Calculated properties

When a sheet of tetragonal LiSbO2 (No. 99) (N = 4 layers) is calculated with HSE06@PBE (remark: doubtful), the IP is 5.53 eV.
We ran PBEsol on the (010) surface of Ge2SeTe (Cm) (8.1 Å film) and found that its IP is 4.71 eV.
We ran MS2 on the (110) surface of orthorhombic PbGeSSe (No. 31) (7.6 Å thick film) and found that its IP is 4.31 eV.
When the (0001) surface of rhombohedral AgCu3O2 (No. 166) (6.1 Å thick film) is calculated with HSE06, the IP is 6.26 eV.
When a sheet of HfZrN2Cl2 (R3m) (3 layers) is calculated with optB88-vdW (remark: doubtful), the IP is 6.80 eV.
We ran PBEsol on the (11-20) surface of rhombohedral CdHgSeTe (No. 160) (4.5 Å thick film) and found that its IP is 5.35 eV.
We ran rev-vdW-DF2 on a sheet of rhombohedral CdCl2 (No. 166) (N = 3 layers) and found that its IP is 8.10 eV.
When the (11-20) surface of trigonal Cd2SSe (No. 156) (6.3 Å thick film) is calculated with HSE06, the IP is 6.53 eV.